compound & system & functional & remark & result \\
\hline
near-interfacial V_Ge center in a GeO2-on-Ge(001) stack & depth 5.1 Å in Ge (interface 1), site coordinated by 4 Ge & HSE06 & one site in one model; one charge is only metastable; not converged with the cell's size; this method missed its lab check & vertical charge transition level above the Ge VBM (charge +1 → 0) -0.21 eV; E_relax after vertical transition (+1 → 0) 0.18 eV; 1D configuration coordinate offset ΔQ, charge states +1/0 4.6 amu^½ Å \\
a Ge vacancy near the interface of SiO2 on Ge(001) & 7.7 Å into the Ge from interface 1, at a site bonded to 4 Ge & HSE06 & one site in one model; not converged with the cell's size; this method missed its lab check & vertical charge transition level above the Ge VBM (charge -2 → -3) 0.76 eV; E_relax after vertical transition (-2 → -3) 0.10 eV; vertical charge transition level above the Ge VBM (charge -3 → -2) 0.61 eV; E_relax after vertical transition (-3 → -2) 0.05 eV; 1D configuration coordinate offset ΔQ, charge states -2/-3 2.1 amu^½ Å \\